Simulation summary

Task: estimate the PBEsol+SOC result for monoclinic Ru3Ni (C2/m).
Answer: calculated band gap 0.00 eV

Q: What does HSE06@PBE give for NaCl-type NaBr (at p = 6 GPa)?
A: The calculated band gap is 6.02 eV.
In the lab, NaBr (NaCl structure, Fm-3m) at ambient pressure shows a band gap of 7.5 eV.